Calculated properties

RPBE//rev-vdW-DF2 gives the reaction Ru(CH3)Cp(CO)2* → Ru(CH3)(CO)2* + (Cp)* on Ru(0001) precovered with 1.9 (Cp) per nm² (1.59 nm² of surface per periodic cell) (remark: only an estimate, as no saddle converged; the clean surface's value is doubtful; it binds differently on the clean surface) an energy of the transition state less that on the clean surface, both relative to the gas of 0.81 eV.
RPBE//rev-vdW-DF2 gives the elementary step Si3H8(ads) + Br(ads) → SiH3SiH2SiH2(ads) + HBr(ads) on Si-terminated NbSi2(10-12) at a precoverage of 6.5 Br nm⁻² (1.53 nm² of surface per periodic cell) (remark: the surface itself rearranges; the layer rearranges into a higher form than its reference, and a lower one may exist; only an estimate, as no saddle converged; it binds differently on the clean surface; the clean surface's value is doubtful) an energy of the transition state less that on the clean surface, both relative to the gas of 2.71 eV.
optB88-vdW//rev-vdW-DF2 predicts that the reaction Mo((CH3)3CN)2(N(CH3)2)2* → Mo((CH3)3CN)2(N(CH3)2)* + N(CH3)2* on Si-terminated tetragonal MoSi2(112) precovered with 2.4 N(CH3)2 per nm² (1.65 nm² of surface per periodic cell) (remark: the same calculation in rev-vdW-DF2 missed its lab check on clean surfaces' barriers; the surface itself rearranges; the layer rearranges into a higher form than its reference, and a lower one may exist; the clean surface was searched harder than the layer; it binds differently on the clean surface) has an energy of the transition state less that on the clean surface, both relative to the gas of 1.37 eV.
optB88-vdW//rev-vdW-DF2 gives the reaction Rh(PF3)* → Rh* + PF3* on Si-terminated MnP-type RhSi(011) (axes b < a < c) precovered with 15.2 Si per nm² (1.58 nm² of surface per periodic cell) (remark: the same calculation in rev-vdW-DF2 missed its lab check on clean surfaces' barriers; the surface itself rearranges; only an estimate, as no saddle converged; it binds differently on the clean surface) an energy of the transition state less that on the clean surface, both relative to the gas of -1.06 eV.
RPBE//rev-vdW-DF2 predicts that the reaction Ru(Me-amd)2(CO)2* → Ru(Me-amd)2(CO)* + CO* on Al-terminated RuAl(100) precovered with 4.3 C2H5 per nm² (1.61 nm² cell, Me-amd: N,N'-dimethylacetamidinate) (remark: it binds differently on the clean surface) has an energy of the transition state less that on the clean surface, both relative to the gas of 4.51 eV.
rev-vdW-DF2 gives the reaction SiH3CH3* → CH3* + SiH3* on Si-terminated NiSi2(111) precovered with 5.2 CH3 per nm² (1.15 nm² of surface per periodic cell) (remark: this method missed its lab check on clean surfaces' barriers; it binds differently on the clean surface) an energy of the transition state less that on the clean surface, both relative to the gas of 0.24 eV.
rev-vdW-DF2 predicts that Ta(CH3)3Cl2* dissociation to Ta(CH3)2Cl2* and CH3* on the Al-terminated Al3Ta(110) surface at a precoverage of 17.9 Ta nm⁻² (1.4 nm² of surface per periodic cell) (remark: this method missed its lab check on clean surfaces' barriers; it binds differently on the clean surface; DFT didn't follow the whole path; the clean surface's value is doubtful; further bonds break past the saddle) has an energy of the transition state less that on the clean surface, both relative to the gas of -4.94 eV.
optB88-vdW//rev-vdW-DF2 predicts that the reaction HCOOH* → CHOH* + O* on Mo(110) precovered with 1.7 (CH3)3CN per nm² (1.75 nm² cell) (remark: the same calculation in rev-vdW-DF2 missed its lab check on clean surfaces' barriers; the clean surface's cell may differ in width) has an energy of the transition state less that on the clean surface, both relative to the gas of -0.03 eV.
RPBE//rev-vdW-DF2 predicts that Al(CH3)2Cl(ads) → Al(CH3)Cl(ads) + CH3(ads) on θ-CuAl2(001) (Al-terminated, I precoverage 6.8 nm⁻²) (1.46 nm² of surface per periodic cell) (remark: the saddle has no imaginary mode on a rigid slab; the surface itself rearranges; the layer rearranges into a higher form than its reference, and a lower one may exist; it binds differently on the clean surface) has an energy of the transition state less that on the clean surface, both relative to the gas of 2.51 eV.
RPBE//rev-vdW-DF2 gives the reaction SiH3N(CH3)2* → SiH2N(CH3)2* + H* on Si-terminated tetragonal WSi2(112) precovered with 9.6 CO per nm² (1.24 nm² cell) (remark: the layer has a lower arrangement that the search missed; the barrier may be far too high, as the path may not begin at the reactant's lowest pose; the saddle has no imaginary mode on a rigid slab; the surface itself rearranges; counts from the reactant's rearranged layer; the search may have missed a lower arrangement of the layer; may include a further rebuilding of the surface; the layer is metastable) an energy of the transition state less that on the clean surface, both relative to the gas of 0.82 eV.
rev-vdW-DF2 predicts that the surface reaction H2O_ads → OH_ads + H_ads on Ir(111) with 2.9 × 10¹⁴ cm⁻² of preadsorbed CH2CHCH2 (1.03 nm² of surface per periodic cell) (remark: this method missed its lab check on clean surfaces' barriers; it binds differently on the clean surface) has an energy of the transition state less that on the clean surface, both relative to the gas of -0.02 eV.
r2SCAN+rVV10//rev-vdW-DF2 predicts that the reaction Ni(Me-amd)2* → Ni(CH3NC(CH3)NCH2)(Me-amd)* + H* on Al/Ni-terminated NiAl(110) precovered with 11.0 H per nm² (1.64 nm² cell, Me-amd: N,N'-dimethylacetamidinate) (remark: the same calculation in rev-vdW-DF2 missed its lab check on clean surfaces' barriers; the clean surface was searched harder than the layer) has an energy of the transition state less that on the clean surface, both relative to the gas of 1.08 eV.
rev-vdW-DF2 predicts that CH3OH* → CH3O* + H* on Rh(211) at a MeCp precoverage of 1.7 nm⁻² (1.78 nm² of surface per periodic cell) (remark: this method missed its lab check on clean surfaces' barriers; the layer has a lower arrangement that the search missed; the clean surface's cell may differ in width) has an energy of the transition state less that on the clean surface, both relative to the gas of 0.07 eV.
rev-vdW-DF2 predicts that the dissociation of adsorbed SiH3N(CH3)2 into adsorbed SiH2N(CH3)2 and H on N(CH3)2-precovered Ni/Si-terminated NiSi(111) (3.5 N(CH3)2/nm²) (1.16 nm² of surface per periodic cell) (remark: this method missed its lab check on clean surfaces' barriers; the barrier may be far too high, as the path may not begin at the reactant's lowest pose; getting through the layer probably has a higher barrier; it binds differently on the clean surface; the clean surface's value is doubtful) has an energy of the transition state less that on the clean surface, both relative to the gas of 1.23 eV.
optB88-vdW//rev-vdW-DF2 gives the dissociation of adsorbed AlH(CH3)2 into adsorbed AlH(CH3) and CH3 on the Al/Sc-terminated Al3Sc(111) surface already bearing 8.6 CH3 per nm² (1.16 nm² of surface per periodic cell) (remark: the same calculation in rev-vdW-DF2 missed its lab check on clean surfaces' barriers; it binds differently on the clean surface) an energy of the transition state less that on the clean surface, both relative to the gas of 2.10 eV.
optB88-vdW//rev-vdW-DF2 gives the reaction SiHCl3* → SiCl3* + H* on Co/Si-terminated CoSi(100) precovered with 3.4 CO per nm² (1.17 nm² cell) (remark: the same calculation in rev-vdW-DF2 missed its lab check on clean surfaces' barriers; an earlier saddle may be higher; the clean surface's value is doubtful) an energy of the transition state less that on the clean surface, both relative to the gas of 0.15 eV.